crystal & space group & case & theory & remark & defect formation energy [eV] \\
\hline
aluminium chloride & R-3c & neutral Cl-site vacancy, supercell of 32 atoms, under chlorine-rich conditions & DFT (PBE) & - & 3.46 \\
Ga3Al2NP4 & Cm & neutral Ga interstitial, 30-atom cell, from the pure elements & PBEsol+D3(BJ) & doubtful: it includes the strain energy of another functional's geometry & 0.71 \\